We ran PET-OMAD, anharmonic (SCPH), static frequency at 300 K (on a structure that the potential relaxed and DFT didn't) on potassium hexafluoroiodate (KIF6) (space group #148) (temperature: 300) and found that its static ω(Γ) of the lowest optical branch at room temperature (SCPH, MLIP) is 27 cm^-1.

We ran PET-MAD, anharmonic (SCPH), static frequency at 300 K, on a structure that the potential relaxed and DFT didn't on Na1 Rb2 Sb2 Y1 (space group #115) (temperature: 300) and found that its static ω(Γ) of the lowest optical branch at room temperature (SCPH, MLIP) is 54 cm^-1.

We ran PET-OMAD, anharmonic (SCPH), static frequency at 300 K (on a structure that the potential relaxed and DFT didn't) on Cd1 Li1 Sb1 (space group #186) (temperature: 300) and found that its static ω(Γ) of the lowest optical branch at room temperature (SCPH, MLIP) is 43 cm^-1.